Calculated properties

all-amorphous HfO₂-on-Al₂O₃ stack, Hf atom (bonded to 1 H at 1.90 Å and 7 O at 2.00 to 2.73 Å; bonded to the added H; 1.1 Å into the amorphous HfO2 from the interface) at interstitial H (charge -1; 0.2 Å into the amorphous HfO2 from the interface) in a stack by r2SCAN ΔSCF on HSE06 geometries (remark: atoms' shifts narrowly missed their lab check; one small model of the interface; includes a wider rearrangement of the stack; the frozen core made Hf's shifts 21% too large in test molecules) => Hf 4f BE shift (reference: mean peak position inside the amorphous HfO₂, defect absent) -0.18 eV
zinc-blende silicon carbide, Cᵢ, 3C polytype, charge +1, D2 but nearly D2d symmetry, local vibrational mode: the only one, mainly a stretch of C-C by RPBE at r2SCAN's lattice => vibrational frequency in the harmonic approximation 1556 cm-1
the aqueous cleavage of the Si-O bond of Si(OSiH3)(OH)2-OSiH3 (a cluster model of SiO2) by OH⁻, 4 further explicit waters, etchant at 1 mol/L, associative path by ωB97M-V/C-PCM//B3LYP-D4 (remark: this method missed its lab check) => ΔG of the reactant complex vs. separated reactants (25 °C) -21.0 kJ mol⁻¹, Gibbs free energy difference ΔG at 25 °C of transition state 1 (Si-O formation accompanied by H transfer) with respect to the sum of the isolated reactants 38.8 kJ mol⁻¹, Gibbs free energy change for forming the intermediate adduct from the separated reactants at 25 °C -2.5 kJ mol⁻¹, G_rel(TS2) at 25 °C (Si–O bond rupture, isolated reactants = 0) 25.8 kJ mol⁻¹, product-complex free energy at 25 °C, referenced to the free reactants -20.3 kJ mol⁻¹
Ir(hfac)(CO)2 adsorbed on Ir(211) precovered with 2.2 B per nm², 1.82 nm² cell, hfac: hexafluoroacetylacetonate by rev-vdW-DF2 => maximum C–C bond distance in the adsorbate 1.54 Å, longest carbon-fluorine bond length in the adsorbate 1.35 Å
indium phosphide (InP), Na_In, net spin 1 μB at charge -1 and 0 μB at charge -2 by DD-r2SCAN (remark: from an extrapolated curve; such barriers missed their lab check, and real ones can be far lower) => classical electron-capture energy barrier from the crossing of the configuration-coordinate curves, initial charge -1 0.33 eV, Marcus electron-capture barrier, q = -1 0.38 eV, classical barrier for hole capture at charge state -2 (configuration-coordinate diagram) 0.13 eV, Marcus activation energy for hole capture by the defect in charge state -2 0.08 eV
β-Si₃N₄(0001) substrate with 6.0 OH sites/nm² and 6.0 NH sites/nm², ordered monolayer of the aminosilane C10H12F5NSi (O-H* + R-SiMe2(NMe2) → O-SiMe2R* + HNMe2, R = pentafluorophenyl), 2 molecules per nm², 1 per cell by r2SCAN+rVV10 on rev-vdW-DF2 geometries (remark: this kind of calculation missed its lab check; such changes were mostly too negative) => work function shift relative to the uncoated surface, from the vacuum potential step in the absence of band bending -0.53 eV
Ga on As's site near the interface of Al2O3 on cation-terminated In0.5Ga0.5As(001), 0.7 Å into the In0.5Ga0.5As from interface 2, the lower cation-terminated (001) face of In0.5Ga0.5As against Al2O3, at a site bonded to 2 Ga + 2 In by HSE06 hybrid DFT (remark: one site in one model; includes a wider rearrangement of the stack; not converged with the cell's size; its depth differs with its charge; this method missed its lab check) => effective correlation energy U for defect charge q = -1 -0.33 eV
interstitial Ag in amorphous TiO₂, charge +2, mean over cells' lowest sites by r2SCAN meta-GGA (remark: this method missed its lab check; a learned potential made the glass; charge or spin leaves the guest in some cells) => NN distance around Ag 2.08 Å
B grain-boundary diffusion in the (10-12)[1-210] symmetric tilt GB of HCP Ru by DFT (PBEsol) (remark: the same calculation in r2SCAN missed its lab check) => interstitial B migration energy along [1-210] 0.89 eV, interstitial B migration energy along [10-1-1] 2.64 eV
outward migration of N at the FM Co(0001) surface, the most weakly bound atom of an adsorbed layer of 10.5 N atoms/nm² (5 per cell), with the others left on the surface, from its most stable site 2.15 to 4.3 Å deep to that up to 2.15 Å deep by rev-vdW-DF2 (remark: not checked against measurements) => E_a (overall, without ZPE) 1.29 eV, ZPE correction to the activation energy -0.02 eV, attempt frequency ν_0 (T = 300 °C) 7.5e+12 s⁻¹
hydroxylated monoclinic HfO2(-111), with 2.3 terminal OH and 2.3 bridging OH per nm², O atom (in C6H19N3OTa; bonded to H and Ta, and to Hf of the surface; donating an H bond to O) of the adsorbed product of the step O-Ta(NMe2)4* + H2O → O-Ta(NMe2)3(OH)* + HNMe2 (earlier: Ta(NMe2)5 binds at O-H and loses NMe2 as HNMe2), coverage 0.76 per nm² by HSE06 ΔSCF on r2SCAN+rVV10 geometries (remark: not checked against measurements; the product may have lower forms) => O 1s core-level shift with respect to O bound to 2 H atoms in gaseous H₂O -3.43 eV
aluminum nitride (AlN), Ni_Al, charge -2, 1 unpaired electron, no free-carrier scattering, 1e20 defects/cm³, 300 K, relaxation-time approximation by r2SCAN + T-matrix and Boltzmann transport (remark: this method missed its lab check on dopants that give free carriers; the defect's scattering is probably a little low; leaves out scattering by the defect's spin or reorientation) => frequency below which phonons carry 50% of the heat 4.0 THz, MFP below which phonons contribute 50% of the lattice thermal conductivity 130 nm
Si substituting for Ti at the Σ3 (112)[1-10] symmetric tilt grain boundary in rock-salt TiN, one solute atom per 0.88 nm² by r2SCAN meta-GGA (remark: not checked against measurements) => energy change on moving the solute from a substitutional site in bulk TiN to the most stable segregation site -1.03 eV
am-InGaZnO₄ with a surface OH concentration of 6.9 per nm², O atom (in Cl2HOTi; bonded to H and Ti, and to Ga of the surface) of the adsorbed product of the step O-TiCl3* + H2O → O-TiCl2(OH)* + HCl (earlier: TiCl4 binds at O-H and loses Cl as HCl), coverage 0.86 per nm² by PBEsol ΔSCF on r2SCAN+rVV10 geometries (remark: its lab check passed, but had no case like this; one small patch, and a learned potential made the glass; the surface is metastable, as it has a lower form; the product may have lower forms) => BE(O 1s) relative to E_vac of the surface prior to adsorption (single-line experimental calibration) 537.23 eV, ΔBE(O 1s) vs. the substrate peak 2.58 eV
initially bare Si-Co-Si-trilayer-terminated CoSi₂(111) after adsorption of 3.6 I per nm², reaction HI(g) → I(surface) + 1/2 H2(g), 1.10 nm² cell by rev-vdW-DF2//r2SCAN+rVV10 (remark: not checked against measurements) => mean energy of reaction for building up this coverage from zero -1.43 eV
HZO (HfZrO₄) (space group P-1), Ba_Hf, an ordered alloy by HSE06 hybrid DFT (remark: this charge state isn't settled) => distance between Ba and its nearest neighbor O in the -2 charge state 2.33 Å, off-center displacement of Ba (charge state -2) 0.23 Å
α-alumina (space group R-3c), Ruᵢ, charge 0, spin 1, about S6 symmetry, nucleus: O with 4 Al at 1.86 to 1.98 Å, 4.68 Å from the atom with the most spin, mean of 6 alike by HSE06 hybrid DFT (remark: the ground state is unsure) => ¹⁷O A_iso -1.62 MHz, electron–nuclear dipolar coupling constant T for ¹⁷O (A∥ = A_iso + 2T) -0.23 MHz, ¹⁷O quadrupole coupling constant 2.33 MHz, EFG asymmetry (V_xx − V_yy)/V_zz 0.62, ∫(ρ↑ − ρ↓) dV over the atom's Voronoi cell 0.002 electrons, local p-channel spin population (PAW-sphere projection) 0.001 electrons
clean Mo(110) single-crystal surface, ordered monolayer of the carboxylic acid C7H5F9O2 (R-COOH → RCOO* + ½ H2, R = 1H,1H,2H,2H-perfluorohexyl), 2.38 molecules per nm², 1 per cell by BEEF-vdW on rev-vdW-DF2 geometries (remark: not checked against measurements; a carboxylate has bent over, and binds through its carbon too) => reaction energy per molecule relative to the uncoated surface and gas-phase molecules (negative = favorable) -2.30 eV
solid W(C11H19N2)2(NtBu)O (C11H19N2 has SMILES CC(C)(C)c1cc(C(C)(C)C)[n-]n1), molecular crystal, space group P-1, 2 formula units per primitive cell, hypothetical packing copied from the Mo analogue by rev-vdW-DF2 => density ρ 1.482 g/cm^3
θ-TaN(0001), with a full layer of NH in the places of the next N, band of the antisymmetric Ta-N stretch of NH bonded to three Ta (mixed with the skeletal bend at NH bonded to three Ta; the higher in wavenumber of 2 such; 7 modes per cell), 0.9 nm² cell by r2SCAN+rVV10 (remark: such values missed their lab check in r2SCAN+rVV10; an idealized termination) => mean harmonic wavenumber weighted by IR intensity 506 cm-1, harmonic wavenumber with deuterium substituted for hydrogen 436 cm-1
P-3m1 HfS₂ doped with 6.2×10^20 cm^-3 As on S sites (2.08% substitution), bulk layered crystal, periodic array of neutral dopants, at the undoped r2SCAN+rVV10 lattice, no spin-orbit coupling by LAK on r2SCAN+rVV10 geometries (remark: not checked against measurements; one dopant per cell can't show mixed charge states) => number of free carriers each dopant contributes to the host bands 0.00
CdTe (F-43m) with Cu on 6.25% of the Cd sites (9.0×10²⁰ cm⁻³), periodic array of neutral dopants, at the undoped r2SCAN+rVV10 lattice, no spin-orbit coupling by HSE06 on r2SCAN geometries (remark: not checked against measurements) => shift of the lowest minority-spin VBM-derived level upon doping -0.546 eV, share of the valence-band-edge spectral weight in its lowest-energy split component (minority spin) 8 %, ΔE on doping, 2nd-lowest split VBM level (minority spin) 0.236 eV, spectral weight of the second-lowest-energy component of the split valence band maximum in the minority-spin channel 89 %
Sn-O bond breaking in Sn(OH)₃-OIn(OH)₂(H₂O) by aqueous H₃PO₄, as a cluster model of an oxide of In, Ga, Zn or Sn (IGZO, ITO and the like), 3 further explicit waters, etchant at 1 mol/L, a path on which the metal first binds the new group by PBE0-D3(BJ)/SMD//B3LYP-D4 (remark: this method missed its lab check; the metal has fewer neighbors than in many solids, so may react far more easily than its film; the metal may hold too few waters; ωB97M-V's barriers on metals are below measured ones; forms with a further bridge, which can be much lower, were left out) => largest free energy barrier at 25 °C measured from the reactants or any preceding on- or off-pathway minimum 60.4 kJ mol⁻¹, log₁₀(k_TST/s⁻¹) per bond (25 °C, [etchant] = 1 M) 2.2
silicon vacancy close to the interface between a SiO₂ overlayer and 4H-SiC(11-20), 3.8 Å into the 4H-SiC from interface 1, at a site bonded to 4 C by HSE06 hybrid DFT (remark: one site in one model) => net spin moment of the cell at charge -4 0.00 μB, shortest C···C separation across the vacancy, charge state -4 3.31 Å